Simulation summary

Formula  Symmetry  Case  Method  Remark  Result  measured
rock-salt CaTe  Fm-3m  -  DFT-r2SCAN  -  D_calc 4.28 g/cm^3; formation energy with respect to competing phases -1004 meV atom⁻¹; cohesion energy 4.10 eV/atom  density = 4.33 g/cm³ (B1), cohesive energy = 662 kJ/mol (heats of formation)
Cd2SiTe2Se2  #5  -  DD-RSH-CAM with spin-orbit coupling  -  theoretical bandgap 1.79 eV  -
V2SiO4  #62  -  r2SCAN+U  -  D_calc 4.16 g/cm^3; formation energy with respect to competing phases 27 meV atom⁻¹  -
lithium metavanadate  #148  -  r2SCAN+rVV10  -  magnetization M 0.00 μ_B/atom  -
Ni6Fe3S8  #166  gap: HSE06, wavelength: 193, period: 100, width: 30, height: 150  r2SCAN, with independent particles  -  film refractive index at 193 nm 1.94; thin-film extinction coefficient (k) at λ = 193 nm 1.37  -
ordered W0.25Mo0.75S2  #194  -  Boltzmann equation in r2SCAN+rVV10  relaxed again to a volume 9% larger than its try's  wave-like tunneling fraction of the lattice thermal conductivity at room temperature from the Boltzmann transport equation with r2SCAN 0.60 %; r2SCAN Boltzmann-transport lattice thermal conductivity anisotropy (highest/lowest direction) at room temperature 27.86; lowest directional κL at room temperature (r2SCAN+vdW) 2.28 W/(m·K); mean phonon Γ/ω (r2SCAN+vdW, 300 K) 0.2 %; κl,avg (300 K, phonon BTE, r2SCAN) 43.15 W/(m·K)  -
Mg4RhCu  #124  -  DFT-r2SCAN  -  magnetization M 0.00 μ_B/atom  -
RbNaAl2Bi3Sb5  #31  temperature: 300  Boltzmann equation in PET-MAD, on a structure that the potential relaxed and DFT didn't  -  coherence fraction κC/κL at room temperature (MLIP, BTE) 13.32 %; four-phonon scattering fraction for heat-carrying phonons at room temperature (BTE, MLIP) 16.6 %; thermal-conductivity-weighted median phonon mean free path at room temperature from the BTE with a machine-learning interatomic potential 8.7 nm; a-axis lattice thermal conductivity at room temperature (BTE, machine-learned potential) 1.17 W/(m·K); MLIP-BTE κl ∥ b at room temperature 0.33 W/(m·K); κL,c(300 K) from MLIP + phonon BTE 0.32 W/(m·K)  -
ScMgAu2  Fm-3m  -  DFT-PBEsol  -  electrical resistivity at 300 K 12.7 μΩ cm  -
Sc8Hf3TaN12  #194  -  r2SCAN+DMFT at 600 K with no U on the anions  -  ratio of DMFT to DFT optical spectral weight up to 0.5 eV 100 %; DMFT-calculated visible light transmission (VLT) through a 10 nm layer 67 %; solar absorptance αs of the smooth metallic surface (DMFT) 54 %; DMFT absorption coefficient at 633 nm 27.9 per μm; R(633 nm) from DMFT 28 %; Eg from paramagnetic DMFT optics 0.0 eV  -
MgSc2S3  #71  -  r2SCAN+rVV10  -  formation energy from the elements -1.94 eV/atom  -
Zr2TiB6  P6/mmm  -  phonons alone in r2SCAN, at 300 K  -  conduction-electron mean free path at room temperature calculated with r2SCAN plus any correction for spin-orbit interaction 40.2 nm; phonon-limited electrical resistivity at room temperature 6.43 μΩ cm  -
NiGaAlO4  #74  -  r2SCAN+U+rVV10  -  shear modulus G 105 GPa; E 272 GPa  -
YAgZnTe3  #160  -  MPB, on r2SCAN with the gap of HSE06  -  minimum center-to-center spacing of two waveguides at a wavelength of 1550 nm 1293 nm  -
cadmium pyroborate  #2  wavelength: 248, thickness: 2000, diameter: 80, bias: 5, gap: HSE06, bands: semilocal  a photodiode's simulation (drift-diffusion, with HSE06's gap and AMSET on r2SCAN's bands)  -  photodiode f_3dB 0.41 GHz; QE (λ = 248 nm) 90 %; product of 3 dB bandwidth and QE 0.37 GHz; photocurrent density at saturation 96.3 A/cm²  -
LiSrN2  Amm2  -  a learned potential, on a structure that the potential relaxed and DFT didn't  -  V_MLIP (MLIP-relaxed geometry, not DFT-relaxed) 13.01 A^3/atom; formation energy from a machine-learning potential on its own relaxed structure without DFT relaxation -0.320 eV/atom; energy relative to competing phases from a machine-learning potential, on a geometry optimized with the potential but not with DFT 163 meV atom⁻¹  -